| Compound | Symmetry | Case | Theory | Remark | Result |
|---|---|---|---|---|---|
| Au₄In | I4/m | - | HSE06 hybrid DFT | - | lowest ω_opt(Γ) (< 0 if imaginary) 54.96 cm^-1 |
| MoMnGaC | P3̄m1 | - | r²SCAN+SOC | - | average DOS within approximately ±0.2 eV of the Fermi level 0.366 states/eV per atom; maximum site-projected spin moment 2.608 Bohr magnetons; largest single-atom μ_orb (magnitude) 0.014 Bohr magnetons |
| TaCr7 | I4/mmm | at 6 GPa | MACE-MPA-0 (machine-learned potential) | - | compression modulus 231 GPa |
| Ba4Se3 | R-3m | - | rev-vdW-DF2 | - | volume 42 Å^3/atom |
| KMn₄As₃ | P4/mmm | - | PET-OMat-S (machine-learned potential) | doubtful: it relaxed to a cell whose proportions differ from the given one's by over 8% | Hill shear modulus 25.33 GPa; Young's modulus E in the Hill approximation 63.13 GPa; second-order elastic constant C11 90.77 GPa; second-order elastic constant C12 22.25 GPa; second-order elastic constant C13 29.48 GPa; second-order elastic constant C33 45.87 GPa |
| SrNi₂F₈ | I422 | - | PBE+U | - | volume 15 Å^3/atom |
| Y₂C₃N₆ | C2/m | - | PET-OMat-S (machine-learned potential) | - | formation energy per atom -0.9 eV/atom |
| Rh5Al3 | Cmmm | +1% biaxial strain in the (001) plane | DFT (PBEsol) | - | average DOS within approximately ±0.2 eV of the Fermi level 0.643 states/eV per atom; strain-induced change in total energy 2.811 meV atom⁻¹; direction-averaged in-plane stress σ_ip (positive for tension) 3.359 GPa |